Mg2Rh2Al [P4/mbm], neutral Rh-on-Al antisite, 40-atom cell, from the pure elements
functional: optB86b-vdW
remark: doubtful: it includes the strain energy of another functional's geometry
energy of formation: 2.37 eV